DFT results

[HSEsol] B7As3Sb4 (R3, #146), biaxial ε∥ = -2.4%, (0001) plane: calculated band gap = 1.27 eV
[HSE06] CuSbAs2 (I-42d, #122), biaxial ε∥ = -1.5%, (001) plane: calculated band gap = 0.00 eV
[HSE06] ZnNi5 (Cmmm, #65), ε_[100] = -1.5%, uniaxial: calculated band gap = 0.00 eV
[HSE06] SiO2 (P2_12_12_1, #19), biaxial ε∥ = +0.5%, (001) plane: calculated band gap = 7.38 eV [lab value: unstrained SiO2 (quartz, P3121): band gap = 9.0 eV (approximate)]
[r2SCAN+rVV10] PdCrSe4 (P2/m, #10), non-spin-polarized: calculated band gap = 0.00 eV
[PBEsol] Fe4IrAl5 (P4/mmm), -1.6% biaxial strain in the (001) plane: calculated band gap = 0.00 eV
[HSE03] Mn3Pt4Cu (P4/mmm, #123) (remark: not the ground state; doubtful: it relaxed to a cell whose proportions differ from the given one's by over 8%): calculated band gap = 0.00 eV
[GW (G0W0@r2SCAN)] SbInO3 (Pnma): calculated band gap = 2.87 eV
[evGW0@PBEsol] SrSbAsO6 (P-31m): calculated band gap = 5.49 eV
[rev-vdW-DF2] YIrGe2 (Cmcm, #63), at p = 9 GPa: calculated band gap = 0.00 eV
[BEEF-vdW] ordered Ag2CdSn0.5Ge0.5S4 (Pm, #6), at p = 4.5 GPa: calculated band gap = 0.78 eV
[HSE06] SnTiPt2Se8 (P2/m, #10): calculated band gap = 0.56 eV
[HSEsol] Pd2Se3 (R-3m, #166), at p = 1 GPa: calculated band gap = 0.00 eV
[vdW-DF-C09] C10H6Cl2AgI4N2 (P-1, #2), in the unit cell of C10H6Cl2CuI4N2 (remark: doubtful: the cells may be in different spin or electronic states, so their differences needn't come from the stated change): calculated band gap = 0.00 eV
[PBEsol] TaNb2SiC4 (P3m1, #156), ordering with P3m1 symmetry, 30% of pairs unlike: calculated band gap = 0.00 eV
[PBEsol] Ta11Cr (Cmmm, #65), biaxial ε∥ = +1.6%, (100) plane: calculated band gap = 0.00 eV
[HSE06] BeHgPbSe4 (C2, #5): calculated band gap = 0.80 eV
[WC] NbWCN (P3m1), at 6 GPa: calculated band gap = 0.00 eV
[evGW0@r2SCAN] vacancy-ordered double perovskite Rb2PtCl6 (Fm-3m, #225), biaxial ε∥ = +0.5%, (001) plane: calculated band gap = 4.82 eV
[N12-SX] Au7Ge (Fm-3m, #225): calculated band gap = 0.00 eV
[PBEsol+U] PuBr3, 2D slab: calculated band gap = 2.18 eV
[GW (G0W0@r2SCAN)] HMnOBr (Pmc21), on the lattice of HMnOCl: calculated band gap = 4.26 eV
[DD-RSH-CAM] Ba2SBr2 (R-3m, #166): calculated band gap = 5.38 eV
[HSE06] Al3SbSeS2 (Cm): calculated band gap = 0.00 eV